DFT results

Formula; Space group; Method; Remark; Result
Hf2S3Te; P3m1; PBE+rVV10L; doubtful: it includes the strain energy of another functional's geometry; formation energy per atom -1.2 eV/atom
CdPtF6; R-3m; DFT-PBE; -; computed E_gap 2.3 eV